DFT results

We ran vdW-DF-cx on Co at the Ti position (Co_Ti) in TiVO₃ (R-3, rhombohedral) (1 in 8) (remark: doubtful: the moment doesn't fit the electron count, so bands are partly filled on this k-mesh) and found that its net spin magnetisation per cell is 2.215 μ_B and its max. atomic spin moment ms is 1.957 μ_B.
When a 2D form of PtTeSe₄ (C2/m, monoclinic) (2 layers) is calculated with DFT (LDA), the ionization potential (IP) is 5.38 eV.